{"compound": "ordered Cs0.5Rb0.5InI2", "space_group": "No. 5", "method": "DFT (LDA)", "remark": "doubtful", "energy of mixing from CsInI2 and RbInI2 in the C2/c structure [meV/atom]": 5.923}